{"formula": "Ge3C", "sg": "P-4m2", "xc": "r²SCAN", "calculated bandgap energy [eV]": 0.0}
{"formula": "wurtzite GeC", "case": "under 4.5 GPa pressure", "xc": "revPBE", "calculated bandgap energy [eV]": 2.5}
{"formula": "ordered Ta1.5Nb0.5O5", "sg": "Pm", "xc": "PBE0@PBE", "calculated bandgap energy [eV]": 4.4}
{"formula": "AlGaIn2Se6", "sg": "Cm", "xc": "HSE06@PBE", "calculated bandgap energy [eV]": 1.0}
{"formula": "HfZrO4", "sg": "C2/m", "xc": "HSEsol", "calculated bandgap energy [eV]": 5.7}
{"formula": "ZrPbBr6", "case": "two-dimensional (2D) nanosheet", "xc": "HSE06@PBE", "calculated bandgap energy [eV]": 4.1}
{"formula": "Sn6SSe2Te3", "sg": "C2/m", "case": "+2% biaxial strain in the (001) plane, other dimensions held", "xc": "HSE", "calculated bandgap energy [eV]": 0.0}
{"formula": "GaGe2BiSe5", "sg": "P3m1", "xc": "LDA", "calculated bandgap energy [eV]": 0.0}